{"formula": "tetragonal NiPt2W", "sg": "I4/mmm", "xc": "hybrid DFT (HSE06)", "mean atomic volume [Å3/atom]": 13.9}
{"formula": "hexagonal Pd5Ru", "sg": "P-62m", "xc": "SevenNet-l3i5 (machine-learned potential)", "mean atomic volume [Å3/atom]": 15.2}
{"formula": "tetragonal InRhIrTi", "sg": "I-4m2", "xc": "DFT (LDA)", "mean atomic volume [Å3/atom]": 15.1}
{"formula": "tetragonal GeSiO4", "sg": "I-4", "xc": "DFT (LDA)", "mean atomic volume [Å3/atom]": 14.9}
{"formula": "CsCoS2", "sg": "Immm", "xc": "DFT-PBEsol", "mean atomic volume [Å3/atom]": 25.8}
{"formula": "rhombohedral BaSiO3", "sg": "R-3m", "case": "uniaxial strain ∥ [1-100]: -3%", "xc": "DFT-PBEsol", "mean atomic volume [Å3/atom]": 11.5}
{"formula": "trigonal Na3ClBr2", "sg": "P-3m1", "xc": "DFT (r2SCAN)", "mean atomic volume [Å3/atom]": 24.8}
{"formula": "rhombohedral In2YCsBr6", "sg": "R3", "xc": "HISS", "mean atomic volume [Å3/atom]": 42.0}
{"formula": "hexagonal Hf4AsC2S", "sg": "P-6m2", "xc": "MACE-MPA-0 (machine-learned potential)", "mean atomic volume [Å3/atom]": 15.4}
{"formula": "rhombohedral LaNa2KI6", "sg": "R3", "xc": "PET-MAD-S 1.6 (machine-learned potential)", "mean atomic volume [Å3/atom]": 43.0}
{"formula": "ScCoFeGe2", "sg": "I-4m2", "xc": "DFT-PBEsol", "mean atomic volume [Å3/atom]": 14.5}
{"formula": "Ge2CdS2Te", "sg": "P3m1", "xc": "hybrid DFT (HSE06)", "mean atomic volume [Å3/atom]": 23.3}
{"formula": "orthorhombic AlIn3P3As", "sg": "Amm2", "case": "biaxially strained by +2.4% in the (010) plane", "xc": "SCAN+rVV10", "mean atomic volume [Å3/atom]": 25.5}
{"formula": "trigonal Ac2PH2Br", "sg": "P-3m1", "xc": "DFT (LDA)", "mean atomic volume [Å3/atom]": 20.9}
{"formula": "tetragonal Ga4BAs5", "sg": "I-4m2", "xc": "PET-OMAD-S (machine-learned potential)", "mean atomic volume [Å3/atom]": 20.7}
{"formula": "tetragonal SnCuAu2Sr", "sg": "I-4m2", "xc": "PET-MAD-S 1.6 (machine-learned potential)", "mean atomic volume [Å3/atom]": 22.4}